Calculated properties

- thermally activated ALD of MoSi₂ on the silicon-terminated (101̄1) plane of its hexagonal form, dosing MoI₄ and then SiH₄, doses: 10 Pa for 2 s then 100 Pa for 10 s, with 5 s purges: a mean-field microkinetic model on rev-vdW-DF2 (worse than guessing on published processes) (remark: this model missed its lab check; growth from the precursor alone may be false; whether it grows is reversed if a metal atom can join or leave the film with one halogen; saturation is unsure, as dense layers rebuild the surface; rests on which adsorbates are assumed to crowd each other; the precursor may go on decomposing, so the real window may end far lower; the film may be impure; a dose's limit may be the assumed depth at some temperatures) ALD window lower temperature limit, 50–400 °C scan 175 °C, upper edge of the ALD window within the scanned range of 50 to 400 °C 175 °C